DFT results

wurtzite GaN (P63mc), B on Ga's site next to interstitial F, charge 0, C1 but nearly Cs symmetry, local vibrational mode: the 7th highest of 7, in a phonon gap by r2SCAN → mode kinetic energy fraction on N at 2.00 Å from the defect's F 0.31, fraction of the mode's kinetic energy localized on the defect's F atom 0.23, fraction of the mode's kinetic energy localized on the defect's B atom 0.07, kinetic energy distribution (KED) fraction for one gallium atom in the vicinity of the defect 0.06, mode kinetic energy fraction on N at 1.63 Å from the defect's B 0.03, angle between the c axis and the displacement of the defect F atom 76 degrees